We ran hybrid DFT (HSE06) on AuTiZr2 (space group P4/mmm) and found that its incompressibility is 122 GPa.